Calculated properties

Within HSE06, a Si vacancy with added 3 H near the interface of Si2N2O on Si(001) (3.5 Å into the Si from interface 1) (remark: one site in one model; includes a wider rearrangement of the stack; not checked against measurements) is found to have a binding energy vs. 3 free H atoms (bound if > 0), Fermi energy at the conduction-band minimum of Si of 9.82 eV.
a Si vacancy with added 3 H near the interface of SiO2 on 4H-SiC(11-20) (2.3 Å on the 4H-SiC side of interface 1) was studied in HSE06 (remark: one site in one model; the defect moves or rebonds away from this site; a broken-symmetry spin state; not checked against measurements), where its E_b relative to 3 free H atoms (positive if bound), at fixed charge q = 0 equals 10.92 eV.
Within r2SCAN, the V_Ga(H)_3 defect near the interface of an Al2SiO5 overlayer on GaN(0001) (3.5 Å deep in GaN, interface 1, Ga-face (0001) GaN/Al2SiO5) (remark: one site in one model; the defect moves or rebonds away from this site; includes a wider rearrangement of the stack; an unsure charge correction; its depth differs with its charge; not checked against measurements) is found to have an E_b relative to 3 free H atoms (positive if bound), at fixed charge q = +4 of 10.59 eV, an E_b relative to 3 free H atoms (positive if bound), at fixed charge q = +3 of 9.70 eV, an E_b relative to 3 free H atoms (positive if bound), at fixed charge q = +2 of 9.51 eV and a binding energy of 3 H atoms with respect to free atoms, positive for bound, Fermi level at the GaN valence-band edge of 11.89 eV.
Within HISS, a Ga vacancy with added 3 H near the interface of Si3N4 on the polar faces of Al0.25Ga0.75N (in Al0.25Ga0.75N, 3.2 Å from the metal-polar Al0.25Ga0.75N(0001)/Si3N4 interface (no. 1)) (remark: one site in one model; the defect moves or rebonds away from this site; not checked against measurements) is found to have a binding energy of 3 H atoms with respect to free atoms, positive for bound, Fermi level at the Al0.25Ga0.75N valence-band edge of 11.10 eV.